CsAsBr$_{4}$ [P2$_{1}$/c] was studied in HSE06 hybrid DFT, where its computed lowest direct bandgap equals 3.59 eV and its computed E$_{g}$ (with SOC) equals 3.50 eV.
Within r2SCAN+rVV10, Cd$_{4}$ZnTe$_{5}$ [I-4] is found to have a V/N of 33 A^3/atom.
Within r2SCAN+rVV10, K$_{2}$AgAs [Cmcm] is found to have a net spin moment of 0.0 μB/atom.
As measured, TaP2 (C2/m) has a density of 8.521 g/cm³ (X-ray). Within r2SCAN meta-GGA, TaP$_{2}$ [C2/m] is found to have a crystal density of 8.44 g cm⁻³, a signed distance to the hull of all other phases (positive above) of -58 meV per atom, a cohesive energy of 5.66 eV/atom and a DOS at the Fermi level of 0.05 per eV per atom.
LiNbN$_{2}$ [Pnma] was studied in HSE06 hybrid DFT, where its computed band-gap energy equals 2.0 eV.
The (211) face of W$_{2}$B [I4/mcm] was studied in r2SCAN meta-GGA, where its vacuum work function equals 4.8 eV.
Within r2SCAN meta-GGA, a neutral N vacancy in WC-type NbN [P-6m2] is found to have an energy to create a vacancy of the most electronegative constituent of 4.69 eV and a vacancy-induced Δμ$_{tot}$ of 0.00 μ_B.
Within r2SCAN+rVV10, Mg$_{2}$CrN$_{3}$ [Cmc2$_{1}$] is found to have a computed lowest direct bandgap of 0.23 eV.